{"compound": "Hf2Zr3Pb5O15", "space_group": "R3m", "system": "on the lattice of Pb5Zr3Ti2O15", "method": "DFT-PBE", "mean distance to the nearest neighbour [Å]": 2.111, "mean distance from the Hf site to its first shell of neighbours [Å]": 2.051}
{"compound": "Hf2Zr2C3N", "space_group": "R-3m", "system": "+1% biaxial strain in the (0001) plane, other dimensions held", "method": "DFT-r2SCAN", "mean distance to the nearest neighbour [Å]": 2.303, "shortest distance from N to its first shell of neighbours [Å]": 2.355, "longest distance from N to its first shell of neighbours [Å]": 2.355}
{"compound": "PbGe", "space_group": "F-43m", "system": "+2.25% biaxial strain in the (110) plane, other dimensions held", "method": "DFT-PBE", "mean distance to the nearest neighbour [Å]": 2.817, "shortest distance from Pb to its first shell of neighbours [Å]": 2.817, "longest distance from Pb to its first shell of neighbours [Å]": 2.834}
{"compound": "Bi2SeTe2", "system": "nanosheet", "method": "DFT-PBE", "mean distance to the nearest neighbour [Å]": 3.078, "height between the outermost atoms [Å]": 7.278, "lattice constant a [Å]": 4.340, "mean distance from the Bi site to its 6 nearest neighbours [Å]": 3.097}
{"compound": "GaBSb2", "space_group": "R3m", "system": "on the lattice of InBSb2", "method": "DFT-PBE", "mean distance to the nearest neighbour [Å]": 2.487, "mean distance from the Ga site to its 4 nearest neighbours [Å]": 2.712}
{"compound": "GaInO3", "space_group": "R-3", "system": "+3.6% biaxial strain in the (0001) plane, other dimensions held", "method": "DFT-PBE", "mean distance to the nearest neighbour [Å]": 2.070, "shortest distance from In to its first shell of neighbours [Å]": 2.189, "longest distance from In to its first shell of neighbours [Å]": 2.349}
{"compound": "W5Ge3", "space_group": "P63/mcm", "system": "on the lattice of Ta5Ge3", "method": "DFT-PBEsol", "mean distance to the nearest neighbour [Å]": 2.622, "mean distance from the W site to its first shell of neighbours [Å]": 2.941}
{"compound": "Co2LaB2", "space_group": "I4/mmm", "system": "+1.6% biaxial strain in the (001) plane, other dimensions held", "method": "DFT-r2SCAN", "mean distance to the nearest neighbour [Å]": 2.217, "shortest distance from La to its first shell of neighbours [Å]": 3.114, "longest distance from La to its first shell of neighbours [Å]": 3.640}